With PBEsol+DMFT, we obtain for a slab model of the (001) surface of NiFe₂Se₄ (around 10 angstroms thick, outermost selenium swapped out for sulfur) a largest lasting magnetic moment of any d shell in the paramagnetic regime of 1.753 μB, a largest instantaneous d-shell moment m_inst of 2.337 μB and a quasi-particle mass in units of the bare band mass of 2.522.

With SOGGA11, we obtain for the neutral V_Ni defect (12-fold site) in dinickel silicide (Ni₂Si) [Pmmn] (supercell of 36 atoms) a D(E) averaged from about 0.4 eV below to about 0.4 eV above EF of 0.478 states/eV per atom.

With WC, we obtain for the Sb_Ca defect in brownmillerite dicalcium aluminate (site fraction 1/8) (remark: doubtful: it includes the strain energy of another functional's geometry) an energy of substitution of 6.70 eV.

With HSE12s, we obtain for a (0001) film of Ni2Sn3 (about 12 Å thick, with In for the outermost Sn) a calculated VBM–CBM gap of 0.00 eV.

Calculations on NaFeO₆I (112̄0) [P312] (film thickness 5.0 Å) with HISS (remark: doubtful: it includes the strain energy of another functional's geometry) yield an E_surf of 0.79 J m-2.

With r2SCAN+SOC, we obtain for MoPd₇ (100) [I4/mmm] (film thickness 7.8 Å) (remark: doubtful: it includes the strain energy of another functional's geometry) an E_surf of 1.88 J m-2.

Calculations on K₂TiRuO₆ [Fm3̄m] with DFT (r2SCAN) yield an a of 7.753 Å.

With HISS, we obtain for the Lu_Sc defect in Sc₂Si₃ [Fdd2] (site fraction 1/12) a D(E) averaged from about 0.4 eV below to about 0.4 eV above EF of 0.272 states/eV per atom.

Calculations on PdCo₂RhO₆ [R3] with DFT (r2SCAN) yield a magnetic moment of 0.30 μB per atom.

With r2SCAN+SOC, we obtain for Ga₂AlN₂P [Imm2] a harmonic mean of the directional hole effective masses of 0.436 m₀.

With DFT (r2SCAN), we obtain for Ge substituting for P in SrBPO5 [P31] (1 in 9) a net spin magnetisation per cell of 1 μB and a largest local magnetic moment (spin contribution) of 0.203 μB.

Calculations on the Cd_Bi defect (site 1 of 2) in Bi₂InSb₃Te₉ [P3m1] (site fraction 1/6) with HSE06+D3(BJ) yield a calculated largest eigenvalue gap in the neighborhood of the Fermi level of 0.365 eV and a calculated E_LUMO − E_HOMO of 0.000 eV.

Calculations on the In_Al defect in YAg₈Al₄ [C2/m] (site fraction 1/8) with hybrid DFT (HSE06) yield an energy of substitution of 0.45 eV.

Calculations on Rb2K2ZnP2 [R3m] with B3LYP yield a calculated VBM–CBM gap of 1.99 eV.

Calculations on V₄C₂PS [P6̄m2] with DFT (r2SCAN) yield a V/N of 11.1 Å³/atom.

Calculations on Si substituting for As in InGa5P4As2 [C222] (1 in 4) with r2SCAN+D3(BJ)-ATM yield a calculated largest eigenvalue gap in the neighborhood of the Fermi level of 1.283 eV and a calculated E_LUMO − E_HOMO of 0.000 eV.

With DFT (r2SCAN), we obtain for AgCuNiSn (101̄0) [R3̄m] (film thickness 3.8 Å) a mean nearest-neighbor separation of 2.520 Å, an extent of the slab's atomic coordinates along the surface normal of 4.529 Å and a closest atom–atom distance of 2.474 Å.

With DFT (r2SCAN), we obtain for Sc₄Pt₂PdAg [R3̄m] a D(E) averaged from about 0.4 eV below to about 0.4 eV above EF of 0.640 states/eV per atom.

With DFT (r2SCAN), we obtain for the In_Zn defect in BaZn₃P₃ [Pm3̄n] (site fraction 1/12) a D(E) averaged from about 0.4 eV below to about 0.4 eV above EF of 0.135 states/eV per atom.

Calculations on the Co_Pd defect (site 2 of 4) in Pd₉AgSn₂ [P4/mmm] (site fraction 1/18) with DFT (r2SCAN) yield an a of 3.981 Å, a unit cell dimension c of 11.94 Å, a ⟨d⟩ from the doped site to its 12 NNs of 2.810 Å and an atomic volume change ΔΩ/Ω0 of -0.481 %.

Calculations on the neutral V_Ba defect in BaClBr [Pnma] (24-atom simulation cell, with respect to the elemental phases) with r2SCAN+D4 yield an energy of formation of 8.88 eV.

With DFT-PBEsol, we obtain for NaTaN₂ [I4̄2d] a K0 of 69 GPa.

Calculations on a neutral Sn interstitial in SrMnSn [P4/nmm] (24-atom cell, from the pure elements) with DFT (r2SCAN) yield an energy of formation of 2.23 eV.

Calculations on Hf3Rh4In [R-3m] with hybrid DFT (HSE06) yield a D(E) averaged from about 0.4 eV below to about 0.4 eV above EF of 0.513 states/eV per atom.